zincblende GaAs, interstitial fluorine, q = +1 / r²SCAN (remark: its structure depends on the supercell's size) / distance from F to As (the nearest As): 1.88 Å / distance from F to Ga (the nearest Ga): 1.96 Å / distance from F to As (the 2nd nearest As): 2.99 Å / distance from F to Ga (the 2nd nearest Ga): 3.11 Å / distance from F to Ga (the 3rd nearest Ga): 3.14 Å